{"formula": "triclinic ordered In₀.₅Ga₀.₂₅Al₀.₂₅Sb₀.₇₅As₀.₂₅", "sg": "P1", "xc": "rev-vdW-DF2", "formation energy referenced to the I4̄ phases of In₂GaAlAs₄ and In₂GaAlSb₄ [meV per atom]": 10.70}
{"formula": "tetragonal NbNi₂Al", "sg": "P4/mmm", "xc": "MS-B86bl", "E_f [eV/atom]": -0.45}
{"formula": "Ga2SbBi", "sg": "P-4m2", "xc": "DFT-r2SCAN", "avg. NN distance r_NN [Å]": 2.689, "a [Å]": 4.411, "length of lattice vector c [Å]": 6.247, "average nearest-neighbor distance at the 4-coordinate Ga site [Å]": 2.703}
{"formula": "orthorhombic yttrium indium oxide", "case": "(010) biaxial strain, ε = -0.8%", "xc": "DFT-PBEsol", "strain energy [meV per atom]": 1.223, "direction-averaged in-plane stress σ_ip (positive for tension) [GPa]": -1.911}
{"formula": "MgSn2ZnSe4", "sg": "P-42m", "xc": "PET-OMat-S (machine-learned potential)", "volume [Å³/atom]": 31.6}
{"formula": "K2MgSiS4", "sg": "I-42m", "xc": "DD-PBE0", "computed energy gap [eV]": 5.59}
{"formula": "rhombohedral InAlS₃", "sg": "R3m", "xc": "rev-vdW-DF2", "volume [Å³/atom]": 22.1}
{"formula": "orthorhombic MgMn₃STe₃", "sg": "Amm2", "xc": "DFT-r2SCAN", "remark": "not the ground state", "volume [Å³/atom]": 29.8}
{"formula": "YMoGe", "sg": "P4/nmm", "case": "on the lattice of YTaGe", "xc": "DFT-HSE06", "average DOS within approximately ±0.2 eV of the Fermi level [states/eV per atom]": 0.527, "spin polarization around the Fermi energy [%]": -35.35, "largest local spin magnetic moment μ_spin [μB]": 0.216}
{"formula": "tetragonal ScRuGa₅", "sg": "P4/mmm", "xc": "PET-OMat-S (machine-learned potential)", "volume [Å³/atom]": 17.4}
{"formula": "TiV2S4Se2", "sg": "P-3m1", "xc": "r2SCAN+rVV10", "average DOS within approximately ±0.2 eV of the Fermi level [states/eV per atom]": 0.360, "spin polarization around the Fermi energy [%]": 70.55, "Hill-averaged shear modulus G_H [GPa]": 23.11, "VRH Young's modulus [GPa]": 58.17, "elastic stiffness coefficient c11 [GPa]": 116.9, "elastic stiffness coefficient c12 [GPa]": 48.25}
{"formula": "triclinic Cu₂CdSiSeSTe₂", "sg": "P1", "xc": "DFT-HSE06", "E_f [eV/atom]": -0.43}